First-principles data

Formula, Case, Functional, Remark, Shortest lattice parameter of the pseudocubic cell [Å], Second-longest pseudocubic lattice parameter [Å], Longest pseudocubic lattice parameter [Å]
"antipolar orthorhombic (Pbca) ZrO2 with Ce on 12.5% of the cation sites, with the dopants clustered on neighbouring sites", "stress-free, Zr28Ce4O64 cell", r2SCAN+rVV10, -, 5.089, 5.136, 5.293
Ba-doped tetragonal (P42/nmc) Hf0.5Zr0.5O2 with Ba on 3.12% of cation sites and compensating vacancies on 1.56% of O sites, "clamped to the polar phase's (111) plane at -1% biaxial strain, in its own lowest orientation, one quasi-random Zr16Hf15BaO63 cell", LDA, "not checked against measurements; the tetragonal cell is distorted, and is tetragonal only on average", 5.052, 5.065, 5.093
antipolar orthorhombic (Pbca) ZrO2 with Ba on 3.12% of the cation sites and compensating vacancies on 1.56% of the O sites, "clamped to the polar phase's (111) plane at 0% biaxial strain, in its own lowest orientation, one quasi-random Zr31BaO63 cell", r2SCAN+rVV10, not checked against measurements, 5.050, 5.119, 5.287
"ZrO2:La,Ta (12.5 and 12.5 cat%, respectively) in the monoclinic P21/c phase", "stress-free, one quasi-random Zr24La4Ta4O64 cell", r2SCAN+rVV10, not checked against measurements, 5.167, 5.280, 5.300
tetragonal (P42/nmc) HfO2 with Ta on 3.12% of the cation sites and N on 1.56% of the anion sites, "stress-free, one quasi-random Hf31TaO63N cell", r2SCAN, "not checked against measurements; the tetragonal cell is distorted, and is tetragonal only on average", 5.067, 5.092, 5.236
"ZrO2:La,Ta (6.25 and 6.25 cat%, respectively) in the monoclinic P21/c phase", "stress-free, one quasi-random Zr28La2Ta2O64 cell", r2SCAN, not checked against measurements, 5.185, 5.247, 5.363
non-polar orthorhombic (Pbcn) HfO2 with Ga on 18.8% of the cation sites and compensating vacancies on 4.69% of the O sites, "stress-free, one quasi-random Hf26Ga6O61 cell", r2SCAN, not checked against measurements, 4.860, 5.176, 5.698
Ge-doped antipolar orthorhombic Pbca ZrO2 with 12.5% of the cation sites occupied by Ge, "stress-free, one quasi-random Zr28Ge4O64 cell", PBEsol, not checked against measurements, 5.011, 5.062, 5.204